Computed values

DFT (r2SCAN) gives a Sb-on-Ge substitution (site 3 of 3) in ordered Ge0.375Si0.625 in #160 (1 in every 12 substituted) (remark: doubtful: it includes the strain energy of another functional's geometry) an energy of substitution of 1.11 eV.
DFT-PBEsol predicts that a F-on-O substitution (next to 2 Ti) in PZT 50/50 in #25 (1 in every 24 substituted) has a calculated widest DOS gap near the Fermi level E_F of 2.315 eV and a calculated HOMO-LUMO energy gap ΔE_HL of 0.000 eV.
mBJ gives ordered Mg0.4Zn0.6O in #44 a calculated widest DOS gap near the Fermi level E_F of 3.405 eV and a calculated HOMO-LUMO energy gap ΔE_HL of 3.405 eV. In experiments on Mg0.4Zn0.6O (alloy, wurtzite, P63mc), the optical gap is 4.35 eV (film, 298 K, direct-gap plot, excitonic edge, barrier layer, optical transmittance).
DFT-PBE gives an O-on-N substitution (site 4 of 4) in GeSi2N4 in #9 (1 in every 16 substituted) (remark: doubtful: it includes the strain energy of another functional's geometry) an energy of substitution of 0.45 eV.
DFT (LDA) gives NaLi3PbO4 in P-1 (remark: doubtful: it includes the strain energy of another functional's geometry) a formation enthalpy of -1.88 eV/atom.
DFT-PBEsol gives a neutral Ta interstitial in TaPbS2 in P63/mmc (32-atom cell) an electronic density of states near the Fermi level (within about 0.4 eV) of 0.330 states/eV per atom.
revPBE predicts that a free-standing 2D crystal of SnTeSe (remark: doubtful: it includes the strain energy of another functional's geometry) has an E_mix (reference: SnTe2 and SnSe2 sheets of the same type) of 10.18 meV atom⁻¹.
DFT (LDA) predicts that Hf4Ti2SiGeO16 in #115 has a calculated widest DOS gap near the Fermi level E_F of 3.821 eV and a calculated HOMO-LUMO energy gap ΔE_HL of 3.821 eV.